Calculated properties

orthorhombic LiInS$_2$ by r2SCAN → √⟨u²⟩ per Cartesian component for Li at 0 K 0.093 angstrom, √⟨u²⟩ per Cartesian component for In at 0 K 0.042 angstrom, √⟨u²⟩ per Cartesian component for S at 0 K 0.055 angstrom